According to r²SCAN, PdPt3Au in C2/m has a formation energy from the elements of 0.04 eV atom⁻¹.
At the r²SCAN level, Sc6GeTe2Se3 in C2/m shows a minimum Sc–Ge interatomic distance of 2.67 Å, a minimum Sc–Se interatomic distance of 2.70 Å and a minimum Sc–Te interatomic distance of 2.94 Å.
At the r²SCAN level, SrPd2Al8 in C2/m shows an imaginary part of the interband dielectric function at 3 eV of 19 and an imaginary part of the interband dielectric function at 5 eV of 5.3.
According to r²SCAN, Dy2Ti3Si4 in P41212 has an orbital-resolved DOS at EF for Dy 5d (eV⁻¹ per Dy atom) of 0.60, an orbital-resolved DOS at EF for Ti 3d (eV⁻¹ per Ti atom) of 1.17 and an orbital-resolved DOS at EF for Si 3p (eV⁻¹ per Si atom) of 0.11.
According to HSE, CuHgSeBr in Pmma has a calculated min. direct gap of 1.82 eV, a calculated energy gap including spin-orbit interaction of 1.83 eV and a calculated Eg^dir (with SOC) of 1.83 eV.
At the r2SCAN+rVV10 level, Cs3InBi2 in Ibam shows a B/G ratio of 1.93, a speed of sound (longitudinal) of 1.90 km/s, a transverse sound velocity of 1.05 km/s, an average elastic wave velocity vm of 1.17 km/s, a θ_Debye of 96 K and a minimum lattice thermal conductivity κ_min of 0.17 W/(m·K).
At the r²SCAN level, NbNi6Cu5 in P2/m shows an imaginary part of the interband dielectric function at 0.5 eV of 89, an imaginary part of the interband dielectric function at 0.75 eV of 72, an imaginary part of the interband dielectric function at 1 eV of 55, an imaginary part of the interband dielectric function at 1.25 eV of 47, an imaginary part of the interband dielectric function at 1.5 eV of 41 and an imaginary part of the interband dielectric function at 2 eV of 26.
According to r²SCAN, Cu6PS5Br in R3c has a minimum P–S interatomic distance of 2.06 Å, a minimum Cu–S interatomic distance of 2.25 Å and a minimum Cu–Br interatomic distance of 2.64 Å.
At the r2SCAN+rVV10 level, Li2AgBiI6 in R3 shows a number of 4d electrons per silver atom in filled states of 9.9, a normalized first moment of the occupied Ag 4d projected density of states about the VBM of -2.68 eV, a number of 6s electrons per bismuth atom in filled states of 2.0, a normalized first moment of the occupied Bi 6s projected density of states about the VBM of -10.41 eV, a number of 6p electrons per bismuth atom in filled states of 2.3 and a number of 5p electrons per iodine atom in filled states of 5.4.
According to r2SCAN+rVV10, RbKVSe2S in C2/m has an electron DOS mass mde of 2.3 m_0, a Nc at 300 K of 8.7e+19 cm^-3, a gap to the next-higher conduction band of 0.48 eV, an effective mass (holes) of 4.1 m_0, a hole DOS effective mass of 8.7 m_0 and an effective density of states in the valence band at 300 K of 6.5e+20 cm^-3.
According to HSE, SrY2Ge2 in P4/mbm has a calculated E_gap of 0.00 eV.
According to r²SCAN, ZnGaAl2 in P63/mmc has a hyperbolic bandwidth of 0.00 eV and a mean interband ε″ (800–2500 nm) of 127.
According to r²SCAN, double perovskite Ba2YbTaO6 has an electron DOS mass mde of 6.6 m_0, a Nc at 300 K of 4.3e+20 cm^-3, an energy of the next same-spin conduction band above the lowest conduction band of 2.71 eV, an energy separation to the opposite-spin conduction band minimum of 2.57 eV, an effective mass (holes) of 3.7 m_0 and a hole DOS effective mass of 3.7 m_0.
According to r²SCAN, Mg3Au2In in P4/mmm has a calculated E_gap of 0.00 eV.
At the r²SCAN level, SrYPt2P2 in P-3m1 shows an imaginary part of the interband dielectric function at 3 eV of 5.1 and an imaginary part of the interband dielectric function at 5 eV of 7.6.
At the r²SCAN level, Ca2MgAu2Ga3 in Cm shows a ρ × λ (worst axis) of 25.2 ×10⁻¹⁶ Ω m².
According to r²SCAN, SrMgPd5P2 in P4/mmm has a volume-normalized absorption cross section of a small nanosphere in water (400–700 nm) of 20 μm²/μm³ and a volume-normalized absorption cross section of a small nanosphere in water (700–1350 nm) of 4.6 μm²/μm³.
At the r2SCAN+rVV10 level, Ba2TiSe4 in P21/m shows a bulk modulus B0 of 31 GPa.
According to r²SCAN, Mg2Ni5GeB2 in P4/mbm has a reflectivity at 450 nm of 49 %, a reflectivity at 550 nm of 52 %, a reflectivity at 633 nm of 54 % and a reflectivity at 650 nm of 54 %.
According to r2SCAN+U, NaMn(SO4)2 in P-1 has an effective density of states in the valence band at 300 K of 5.6e+19 cm^-3, a ΔE to next VB (same spin) of 0.58 eV and a magnitude of the VBM offset between spin channels of 0.59 eV.
According to r²SCAN, Ba2YTiO6 in Fm-3m has a minimum Ti–O interatomic distance of 1.96 Å, a minimum Y–O interatomic distance of 2.23 Å and a minimum Ba–O interatomic distance of 2.97 Å.
According to r2SCAN shifted to the HSE06 gap + spin-orbit coupling, Cs2LiBi in Cmcm has a refractive index in the long-wavelength limit of 2.69, a high-frequency dielectric constant of 7.23, an optical constant n at 589 nm of 3.30, an optical birefringence (λ → ∞) of 0.128, a Δn at 589 nm of 0.681 and an optical absorption edge at 1 μm⁻¹ (direct transitions only) of 1.11 eV.
At the r²SCAN level, V2MoRh in Cmcm shows a formation energy from the elements of -0.28 eV atom⁻¹.
According to r2SCAN+rVV10, CuGeO3 (copper metagermanate) in C2/m has a hole effective mass along [010] of 2.6 m_0, a mh* (∥ a) of 4.9 m_0 and a mh* (⊥ ab plane) of 49 m_0.